Simulation summary

crystal, case, functional, remark, "length of the C–Sc bond formed in the reaction, in the product geometry [Å]"
five-coordinate site of ScF3(100), "ligand transfer F* + In(CH3)3 → CH3* + InF(CH3)2, which hands CH3 to a top Sc atom (originally bonded to 5 F), 1.62 nm² supercell", r2SCAN+rVV10, the product has a lower form, 2.17